Formula  Symmetry  System  Functional  Result
Ba2CrO4  I4/mmm  -  DFT-PBEsol  lowest zone-centre optic mode frequency (negative when imaginary) 102.3 cm^-1
O1-NiO2  P-3m1  uniaxial strain ε = +1.6% along [1-100]  r2SCAN+D3(BJ)  ΔE vs. the undeformed cell 2.699 meV/atom; uniaxial stress (tension positive) 5.633 GPa